Calculated properties

According to r2SCAN molecular dynamics, a recoiling N atom in Si3N4 (β-Si3N4 structure, on a threefold axis, bonded to 3 Si, 182-atom cell at 0 K, kicked along [-0.17 -0.01 0.19 -1], 70° from pointing at a bonded neighbour, on a line that passes 1.2 Å from the N atom 3.8 Å ahead, one trajectory after a recoil of 15.7 eV) has a potential energy relative to the perfect crystal at 26.3 fs of 12.33 eV, a potential energy relative to the perfect crystal at 38.69 fs of 13.40 eV, a potential energy relative to the perfect crystal at 59.15 fs of 12.05 eV, a potential energy relative to the perfect crystal at 87.85 fs of 12.12 eV, a potential energy relative to the perfect crystal at 129.96 fs of 11.49 eV and a potential energy relative to the perfect crystal at 196.62 fs of 11.21 eV.